First-principles data

tetragonal Pt6AlGe in I-42m, tetragonal (temperature: 1600) was studied in PET-MAD, by heating in classical dynamics, where its temperature of the first symmetry change of the time-averaged structure in molecular dynamics with a universal interatomic potential equals 1450 K.
rhombohedral CuGe64 in R-3m, rhombohedral (temperature: 1200) was studied in PET-MAD, by heating in classical dynamics, where its temperature of the first symmetry change of the time-averaged structure in molecular dynamics with a universal interatomic potential equals 262 K.